Calculated properties

revM11 predicts that Ag substituting for Zr in ZrGeO4 (C2/c) (1 in 4) has a calculated gap between the highest occupied and lowest unoccupied levels of 5.778 eV, a net spin magnetization integrated over the cell of 1 Bohr magnetons and a largest single-site spin moment (m$_{max}$) of 0.286 Bohr magnetons.
r2SCAN gives Ge substituting for Al in AlB2P3 (Pmm2) (1 in 8) a unit-cell parameter a of 3.383 Å, a b of 10.43 Å, a cell parameter along the c axis of 4.890 Å, an avg. dopant–NN distance (4 neighbors) of 2.280 Å and a lattice volume change on a per-atom basis of -0.447 %.
r2SCAN+SOC predicts that Cu$_4$Al (P2$_1$3, #198) has a near-Fermi-level density of states (DOS, window half-width ≈ 0.4 eV) of 0.266 states/eV per atom.
PBEsol predicts that Ir$_5$Pd (P-3m1, #164) has an average volume per atom of 14.1 Å³/atom.
r2SCAN+D3(BJ) gives substitutional F on the O site (site 5 of 12) in RbHSeO$_4$ (P1, #1) (with 8.33% fluorine) a net spin magnetization integrated over the cell of 1 Bohr magnetons and a largest single-site spin moment (m$_{max}$) of 0.224 Bohr magnetons.
r2SCAN gives Y$_2$RuCo (Fm-3m, #225) a near-Fermi-level density of states (DOS, window half-width ≈ 0.2 eV) of 0.495 states/eV per atom, an average electron speed at the Fermi level of 6.363 10⁵ m/s, an isotropic shear modulus μ (Hill approximation) of 52.41 GPa, a Hill-averaged Young's modulus of 135.4 GPa, a c$_{11}$ of 198.8 GPa and a c$_{12}$ of 63.36 GPa.
r2SCAN predicts that a (010)-oriented V$_3$Mo surface (Immm, #71) (film 12.8 angstroms in thickness) has a near-Fermi-level density of states (DOS, window half-width ≈ 0.2 eV) of 1.364 states/eV per atom.
r2SCAN predicts that clinopyroxene NaScGe2O6 has a ΔE$_f$ of -2.43 eV per atom.